* Y₂Ir₃Si in No. 166: DFT (r2SCAN) resistivity ρ at 300 K 34.5 μΩ cm
* Hg₂P₃Cl in No. 15: r2SCAN+rVV10 magnetic moment 0.00 Bohr magnetons per atom
* SrLa₂Mg₃Sb₂O₁₂ in No. 1: r2SCANh calculated band gap 5.26 eV
* LiSrWF₈ in No. 82: r2SCAN+U (remark: the magnetic order is undecided) largest local moment 0.50 Bohr magnetons, magnetisation μ0M 0.08 T, FM stabilisation energy against the most favourable competing order 0.0 meV per magnetic atom